{"compound": "Ta5Rh", "space_group": "Cmmm", "system": "(010) facet, slab thickness = 6.8 Å", "method": "r²SCAN", "work function Φ [eV]": 4.81}
{"compound": "NiPS", "space_group": "Pca2_1", "system": "neutral S-on-P antisite (S_P), 24-site supercell, all Δμ = 0 relative to the elemental phases", "method": "GGA-PBEsol", "defect formation enthalpy ΔHf [eV]": 0.40}
{"compound": "B2NP", "space_group": "Pmc2_1", "system": "(110) facet, slab thickness = 5.0 Å", "method": "r²SCAN", "CBM depth below vacuum [eV]": 3.06}
{"compound": "θ-aluminum oxide", "space_group": "C2/m", "system": "Ge at the O position (Ge_O) (site 2 of 3), 1/36 substitution", "method": "HLE17", "calculated maximum bandgap in the neighbourhood of the Fermi energy [eV]": 2.061, "calculated occupied-unoccupied gap [eV]": 1.545, "measured": "undoped Al2O3 (θ, C2/m): band gap = 7.4 eV"}
{"compound": "Ba3La4O9", "space_group": "R3", "method": "HSE", "V/N [A^3/atom]": 19.6}
{"compound": "Li3OsO4", "space_group": "C2/m", "system": "(010) facet, slab thickness = 7.2 Å", "method": "LDA", "remark": "not the ground state", "work function Φ [eV]": 4.79}
{"compound": "MgZn3SeTe3", "space_group": "Cm", "system": "neutral Te-on-Se antisite (Te_Se), 32-site supercell, all Δμ = 0 relative to the elemental phases", "method": "SevenNet-l3i5 (machine-learned potential)", "defect formation enthalpy ΔHf [eV]": 0.47}
{"compound": "magnesium metavanadate", "space_group": "C2/m", "system": "H at the O position (H_O) (2-fold site), 1/36 substitution", "method": "HSE", "remark": "doubtful: it includes the strain energy of another functional's geometry", "ΔE_sub [eV]": 3.17}
{"compound": "W2MoAl8", "space_group": "C2/m", "system": "In at the Al position (In_Al) (next to 7 Al and 5 W), 1/24 substitution", "method": "optPBE-vdW", "remark": "doubtful: the average over energy may be far from the value at the Fermi level itself, and can even change the other way", "near-Fermi-level density of states (DOS, window half-width ≈ 0.4 eV) [states/eV per atom]": 0.216}
{"compound": "Tl2WBr6", "space_group": "I4/m", "system": "(101) facet, slab thickness = 11.7 Å", "method": "r²SCAN", "average nearest-neighbour interatomic distance [Å]": 2.705, "slab thickness between the outermost nuclei [Å]": 9.054, "minimum nearest-neighbour distance [Å]": 2.503}
{"compound": "gahnite (zinc aluminate)", "system": "Pd at the Al position (Pd_Al), 1/8 substitution", "method": "LDA", "net μ_spin per cell [Bohr magnetons]": 1, "max. atomic spin moment ms [Bohr magnetons]": 0.546}
{"compound": "Rb2CaZn2S4", "space_group": "C2/m", "system": "(010) facet, slab thickness = 4.0 Å", "method": "HSE", "ionization energy [eV]": 5.09}
{"compound": "SrHfSb2", "space_group": "R-3m", "method": "LDA", "near-Fermi-level density of states (DOS, window half-width ≈ 0.4 eV) [states/eV per atom]": 0.259}
{"compound": "Au3Sn", "space_group": "Cmcm", "method": "GGA-PBEsol", "V/N [A^3/atom]": 19.5}
{"compound": "Ru4NiAl5", "space_group": "P4/mmm", "method": "MACE-MPA-0 (machine-learned potential)", "V/N [A^3/atom]": 13.3}
{"compound": "Sc2Fe3Al", "space_group": "P6_3/mmc", "system": "Y at the Sc position (Y_Sc), 1/12 substitution", "method": "r²SCAN", "ΔE_sub [eV]": 0.65}